ZrPtPd2 (P4/mmm) by WC (remark: doubtful: the average over energy may be far from the value at the Fermi level itself, and can even change the other way) → near-Fermi-level density of states (DOS, window half-width ≈ 0.4 eV) 0.489 states/eV per atom
Ti6Al2N (P-3m1), Zn_Al center, 1 in 6 by HSE06 (remark: doubtful: the cells may differ in a second way, such as a distortion that only some of them made, so their differences needn't come from the stated change) → near-Fermi-level density of states (DOS, window half-width ≈ 0.4 eV) 0.580 states/eV per atom
Nb6MoSn (Pm-3), neutral Nb vacancy, 32-atom cell by HSE12s → near-Fermi-level density of states (DOS, window half-width ≈ 0.4 eV) 0.676 states/eV per atom
Hf3Zr3TaN8 (R-3m), Ta_Zr^{×} center, 30-atom cell by r2SCAN+SOC → near-Fermi-level density of states (DOS, window half-width ≈ 0.4 eV) 0.300 states/eV per atom
Y4PtSe2S (P2/m), neutral Pt vacancy, 32-atom cell by HSE06 → near-Fermi-level density of states (DOS, window half-width ≈ 0.4 eV) 0.450 states/eV per atom
MoPt2Cu (P4/mmm), Re_Mo center, 1 in 8 by OFR2 → near-Fermi-level density of states (DOS, window half-width ≈ 0.4 eV) 0.585 states/eV per atom
GdNiGa (P-62m) by r²SCAN → near-Fermi-level density of states (DOS, window half-width ≈ 0.4 eV) 0.649 states/eV per atom, degree of spin polarisation around EF 2.79 %, highest spin moment of any atom 6.884 μ_B
Al2C (P-3m1), Pb_Al center, 1 in 18 by PBEsol → near-Fermi-level density of states (DOS, window half-width ≈ 0.4 eV) 0.151 states/eV per atom
Sr2AgGa (P21/m), Ba_Sr center (next to 4 Ag and 3 Ga), 1 in 16 by HSE06 → near-Fermi-level density of states (DOS, window half-width ≈ 0.4 eV) 0.564 states/eV per atom
V3Mn2Fe (P4/mmm), Cr_Mn center, 1 in 8 by PBEsol → near-Fermi-level density of states (DOS, window half-width ≈ 0.4 eV) 0.865 states/eV per atom, degree of spin polarisation around EF 13.06 %, highest spin moment of any atom 0.420 μ_B
ZrTi3C2 (P-3m1), N_C center (next to 6 Ti), 1 in 12 by PBEsol → near-Fermi-level density of states (DOS, window half-width ≈ 0.4 eV) 0.853 states/eV per atom
MgHf2Pd9 (P4/mmm), V_Pd^{×} center (site 3 of 4), 24-atom cell by r²SCAN → near-Fermi-level density of states (DOS, window half-width ≈ 0.4 eV) 0.427 states/eV per atom
Pd4Cu5 (Immm) by r²SCAN → near-Fermi-level density of states (DOS, window half-width ≈ 0.4 eV) 0.541 states/eV per atom
GeSi7 (R-3m), B_Si center (next to 6 Si), 1 in 28 by MS0 → near-Fermi-level density of states (DOS, window half-width ≈ 0.4 eV) 0.454 states/eV per atom
Hf4O (C2/c), Ta_Hf center (14-fold site), 1 in 24 by HSE06 → near-Fermi-level density of states (DOS, window half-width ≈ 0.4 eV) 0.410 states/eV per atom
ScNi4Ga (F-43m), Co_Ni center, 1 in 16 by r²SCAN → near-Fermi-level density of states (DOS, window half-width ≈ 0.4 eV) 0.759 states/eV per atom
Y3Cu4Si4 (C2/m), Lu substituting for Y (12-fold site), 1 in 9 by AM05 → near-Fermi-level density of states (DOS, window half-width ≈ 0.4 eV) 0.244 states/eV per atom
Ce4Rh12Si (Im-3m) by HSEsol → near-Fermi-level density of states (DOS, window half-width ≈ 0.4 eV) 0.665 states/eV per atom
PdNiZn5 (P4/mmm) by HSE12s → near-Fermi-level density of states (DOS, window half-width ≈ 0.4 eV) 0.288 states/eV per atom
Zr3VIn2C2 (P3m1), B_C center (next to 3 V and 3 Zr), 1 in 8 by r2SCAN+D3(BJ)-ATM (remark: doubtful: the cells may be in different spin or electronic states, so their differences needn't come from the stated change) → near-Fermi-level density of states (DOS, window half-width ≈ 0.4 eV) 0.366 states/eV per atom, total magnetization of the cell 1.687 μ_B
Zr2Ni2Au (P4/mbm), W substituting for Zr, 1 in 12 by rMS-RPBEl → near-Fermi-level density of states (DOS, window half-width ≈ 0.4 eV) 0.686 states/eV per atom
LaFe3Ge2 (P63/mmc) by PBEsol → near-Fermi-level density of states (DOS, window half-width ≈ 0.4 eV) 0.837 states/eV per atom, degree of spin polarisation around EF -21.66 %, highest spin moment of any atom 2.473 μ_B
RuNiAl12 (Amm2), Ru_i^{×} center, 28-atom cell by WC → near-Fermi-level density of states (DOS, window half-width ≈ 0.4 eV) 0.386 states/eV per atom
MnPtFe10 (P1) by PBEsol (remark: doubtful) → near-Fermi-level density of states (DOS, window half-width ≈ 0.4 eV) 1.162 states/eV per atom, degree of spin polarisation around EF 5.17 %, highest spin moment of any atom 1.149 μ_B, mixing energy relative to MnFe5 and PtFe5 in the Cm structure 14.78 meV per atom
MgAu4Zn2Al (R-3m), Pb_Al center, 1 in 4 by vdW-DF2 → near-Fermi-level density of states (DOS, window half-width ≈ 0.4 eV) 0.268 states/eV per atom
HfTi7N8 (Cmmm), neutral N interstitial, 32-atom cell by PBEsol → near-Fermi-level density of states (DOS, window half-width ≈ 0.4 eV) 0.377 states/eV per atom
Mg2Pd8Zn (Cmmm), In substituting for Mg, 1 in 6 by r2SCAN+SOC → near-Fermi-level density of states (DOS, window half-width ≈ 0.4 eV) 0.684 states/eV per atom
La2NTe (Cccm), Se_Te center, 1 in 8 by HSE06 → near-Fermi-level density of states (DOS, window half-width ≈ 0.4 eV) 0.431 states/eV per atom
SrPdGa (P-62m) by mBEEF → near-Fermi-level density of states (DOS, window half-width ≈ 0.4 eV) 0.488 states/eV per atom
CoPt7Ge4 (Pm) by SOGGA → near-Fermi-level density of states (DOS, window half-width ≈ 0.4 eV) 0.372 states/eV per atom
Sr3Si5 (P31m) by optB88-vdW → near-Fermi-level density of states (DOS, window half-width ≈ 0.4 eV) 0.324 states/eV per atom
Y5TeSe5 (C2/m) by TM → near-Fermi-level density of states (DOS, window half-width ≈ 0.4 eV) 0.356 states/eV per atom